Computed values

| Compound | Symmetry | Case | experiment | Method | Remark | Result |
|---|---|---|---|---|---|---|
| Y-Ga-Al compound YGa3Al2 | P-3m1, No. 164 | neutral gallium monovacancy (14-fold site), pure-element reservoirs, 36-atom supercell | - | r²SCAN+D3(BJ)-ATM | doubtful: it includes the strain energy of another functional's geometry | energy of formation 0.88 eV |
| Cd2Si2SbAs3 | C2 | - | - | HSE12 | - | average electron effective mass 0.10 m₀ |
| Sn7SiGe8 | Cm, No. 8 | neutral germanium monovacancy (site 8 of 8), periodic cell with 48 atoms | - | HSEsol | doubtful: a label or description may not fit the structure that was computed | N(E) within ~0.4 eV of E_F 0.131 states/eV per atom |
| lanthanum tin oxide (La3SnO3) | P-1, No. 2 | substitutional sulfur impurity at the oxygen site (site 3 of 3), substitution level 1/12 | - | BEEF-vdW | doubtful: it includes the strain energy of another functional's geometry | substitution energy 2.54 eV |
| Fe-Co compound FeCo4 | - | (0001) film, film thickness ~8 Å, {111}-oriented with respect to the parent cubic axes, Ni in place of the outermost Co | - | LDA (VWN) | - | N(E) within ~0.2 eV of E_F 1.252 states/eV per atom; spin polarization near the Fermi level -55.67 %; maximum spin magnetic moment on a single atom 2.396 μB |
| Y-Rh-Ga compound YRhGa | Pnma, No. 62 | substitutional indium impurity at the gallium site, substitution level 1/8 | - | PET-OMAD-S (machine-learned potential) | - | substitution energy 0.55 eV |
| Al3RhSc2YSi2 | Amm2, No. 38 | neutral yttrium-on-aluminum antisite defect (site 2 of 2), periodic cell with 36 atoms | - | r2SCAN meta-GGA | - | mean outward NN displacement Δr around the defect 0.093 Å; maximum atomic displacement in the host lattice 0.150 Å |
| Zr2InN | P63/mmc | - | - | r2SCAN meta-GGA | - | N(E) within ~0.4 eV of E_F 0.393 states/eV per atom |
| B-niobium pentoxide | - | substitutional lithium impurity at the niobium site, substitution level 1/8 | - | r2SCAN meta-GGA | - | lattice parameter along the a axis 12.83 Å; length of lattice vector b 4.931 Å; c lattice constant 5.584 Å; mean dopant-site bond length (CN = 6) 2.053 Å; relative change in mean atomic volume 1.364 % |
| Mn-Fe-Al compound Mn2Fe3Al3 | Immm, No. 71 | (010) surface, 9.9 Å slab | - | DFT (PBEsol) | doubtful | average nearest-neighbour interatomic distance 2.358 Å; slab thickness d between the centres of the outermost atoms 8.210 Å; shortest nearest-neighbor distance 2.255 Å |
| hexagonal GeSb4Te7 | P-3m1 | - | GeSb4Te7 (amorphous): optical gap 0.5 eV (film, optical transmission) | r²SCAN+rVV10 | - | theoretical widest gap in the density of states around E_F 0.339 eV; theoretical HOMO-LUMO energy gap ΔE_HL 0.339 eV |
| Au-Ag-Sn compound Au4AgSn | C2/m, No. 12 | - | - | r²SCAN+SOC | - | N(E) within ~0.2 eV of E_F 0.245 states/eV per atom |